Calculated properties

Task: estimate the PBEsol result for Ga2Pd2HfLa [P-3m1, no. 164].
Answer: bulk elastic modulus 105 GPa